DFT results

[HSE06+rVV10 on r²SCAN+rVV10 geometries] one Bi atom on suspended single-layer 1H-WS2 containing one W vacancy (remark: not checked against measurements; a trap on the path costs more to leave; leaving the opening costs more): activation energy for penetration of the sheet from the site where it lands = 1.42 eV
[rev-vdW-DF2 on r²SCAN+rVV10 geometries] one Bi adatom on unsupported graphene with a four-atom hole (a C and its three first neighbours) whose 6 dangling bonds are each passivated by one H (remark: not checked against measurements): activation energy for penetration of the sheet from the site where it lands = 1.19 eV, out-of-plane migration barrier through the layer, starting at the deepest site = 1.37 eV
[rev-vdW-DF2 on r²SCAN+rVV10 geometries] single Rh atom on suspended single-layer 1T-PtS2 with one V_S in the top face (remark: not checked against measurements): through-layer migration barrier for an atom landing on the upper face, relative to its landing site = 2.38 eV, energy barrier for penetration through the sheet from below, measured from the landing site = 1.66 eV
[rev-vdW-DF2 on r²SCAN+rVV10 geometries] one In atom on an ideal, vacancy-free InSe ML membrane (freestanding) (remark: not checked against measurements): activation energy for penetration of the sheet from the site where it lands = 2.00 eV
[r²SCAN+rVV10] single Au adatom on a defect-free, free-standing h-BN monolayer (remark: not checked against measurements): activation energy for penetration of the sheet from the site where it lands = 8.14 eV
[r²SCAN+rVV10] single Ti atom on freestanding monolayer 1H-MoSe2 with one Mo and three adjacent Se atoms removed from the upper face (remark: not checked against measurements; assumes that the spin changes freely; leaving the opening costs more): through-layer migration barrier for an atom landing on the upper face, relative to its landing site = 0.92 eV, energy barrier for penetration through the sheet from below, measured from the landing site = 0.92 eV
[rev-vdW-DF2 on r²SCAN+rVV10 geometries] single W atom on suspended single-layer 1T-SnS2 with one V_S in the top face (remark: not checked against measurements; may not be converged; a trap on the path costs more to leave; from below, a trap on the path costs more to leave): through-layer migration barrier for an atom landing on the upper face, relative to its landing site = 0.41 eV, energy barrier for penetration through the sheet from below, measured from the landing site = 0.13 eV
[RPBE on r²SCAN+rVV10 geometries] single Ir atom on free-standing ML h-BN with an N-rich 5-7 tilt grain boundary (N-N bonds, misorientation 21.8°) (remark: not checked against measurements; a trap on the path costs more to leave; from below, a trap on the path costs more to leave; the highest hop lies on one face, not in the crossing): through-layer migration barrier for an atom landing on the upper face, relative to its landing site = 0.80 eV, energy barrier for penetration through the sheet from below, measured from the landing site = 1.24 eV
[r²SCAN+rVV10] single Sb atom on freestanding monolayer 1H-MoTe2 with an O_Te substitutional defect in the upper face (remark: not checked against measurements; assumes that the spin changes freely): through-layer migration barrier for an atom landing on the upper face, relative to its landing site = 2.41 eV, energy barrier for penetration through the sheet from below, measured from the landing site = 2.22 eV
[rev-vdW-DF2 on r²SCAN+rVV10 geometries] one Li atom on free-standing single-layer 1H-MoS2 with 2 S vacancies at nearest separation across the two faces, at +2% (tensile) biaxial strain (remark: not checked against measurements; the path crosses beside the opening): activation energy for penetration of the sheet from the site where it lands = 4.05 eV
[HSE06+rVV10 on r²SCAN+rVV10 geometries] one Mg atom on free-standing graphene with a Stone-Wales defect (remark: not checked against measurements): activation energy for penetration of the sheet from the site where it lands = 5.40 eV
[RPBE on r²SCAN+rVV10 geometries] one Ti atom on free-standing monolayer 1H-WSe2 with O in place of one Se of the upper face (remark: not checked against measurements; a trap on the path costs more to leave; from below, a trap on the path costs more to leave; assumes that the spin changes freely): through-layer migration barrier for an atom landing on the upper face, relative to its landing site = 2.28 eV, energy barrier for penetration through the sheet from below, measured from the landing site = 1.17 eV
[RPBE on r²SCAN+rVV10 geometries] one Hf atom on an ideal, vacancy-free GaS ML membrane (freestanding) (remark: not checked against measurements; a trap on the path costs more to leave; the highest hop lies on one face, not in the crossing): activation energy for penetration of the sheet from the site where it lands = 0.11 eV
[HSE06+rVV10 on r²SCAN+rVV10 geometries] one Ni atom on free-standing monolayer 1H-MoS2 with two S vacancies, one in each face and as close as they can be, at 2% biaxial tension (remark: not checked against measurements; the top is a crossing of two electronic states): activation energy for penetration of the sheet from the site where it lands = 1.36 eV
[rev-vdW-DF2 on r²SCAN+rVV10 geometries] single Cr atom on freestanding pristine monolayer 1H-WS2 (remark: not checked against measurements; assumes that the spin changes freely): activation energy for penetration of the sheet from the site where it lands = 2.76 eV
[r²SCAN+rVV10] Pd on free-standing pristine graphene under +4% biaxial strain (tensile) (remark: not checked against measurements): activation energy for penetration of the sheet from the site where it lands = 9.32 eV
[HSE06+rVV10 on r²SCAN+rVV10 geometries] one Al atom on free-standing single-layer 1H-MoS2 with 2 S vacancies at nearest separation across the two faces, at +2% (tensile) biaxial strain (remark: not checked against measurements; a trap on the path costs more to leave): activation energy for penetration of the sheet from the site where it lands = 1.17 eV
[rev-vdW-DF2 on r²SCAN+rVV10 geometries] single Mo atom on free-standing graphene with a single C vacancy (biaxial tension, 4%) (remark: not checked against measurements; leaving the opening costs more): activation energy for penetration of the sheet from the site where it lands = 2.79 eV
[r²SCAN+rVV10] one Cu atom on free-standing pristine monolayer 1T-PtS2 (remark: not checked against measurements): activation energy for penetration of the sheet from the site where it lands = 2.19 eV
[rev-vdW-DF2 on r²SCAN+rVV10 geometries] single Ru atom on free-standing ML 1H-WS2 with one empty S column (remark: not checked against measurements; the saddle is unconfirmed): activation energy for penetration of the sheet from the site where it lands = 3.22 eV
[RPBE on r²SCAN+rVV10 geometries] one Li atom on suspended single-layer 1H-WSe2 containing one W vacancy (remark: not checked against measurements; a trap on the path costs more to leave; from below, a trap on the path costs more to leave; leaving the opening costs more): through-layer migration barrier for an atom landing on the upper face, relative to its landing site = 0.03 eV, energy barrier for penetration through the sheet from below, measured from the landing site = 0.03 eV
[rev-vdW-DF2 on r²SCAN+rVV10 geometries] one Cu atom on an ideal, vacancy-free GaS ML membrane (freestanding) (remark: not checked against measurements; may not be converged): activation energy for penetration of the sheet from the site where it lands = 0.61 eV, out-of-plane migration barrier through the layer, starting at the deepest site = 0.77 eV
[RPBE on r²SCAN+rVV10 geometries] single Ti atom on suspended single-layer 1T-PtS2 with one V_S in the top face (remark: not checked against measurements; the top is a crossing of two electronic states; a trap on the path costs more to leave; from below, a trap on the path costs more to leave; assumes that the spin changes freely): through-layer migration barrier for an atom landing on the upper face, relative to its landing site = 2.01 eV, energy barrier for penetration through the sheet from below, measured from the landing site = 0.17 eV
[rev-vdW-DF2 on r²SCAN+rVV10 geometries] one copper atom on free-standing graphene with a six-atom hole (one ring) whose 6 rim atoms are replaced by oxygen (remark: not checked against measurements): activation energy for penetration of the sheet from the site where it lands = 0.36 eV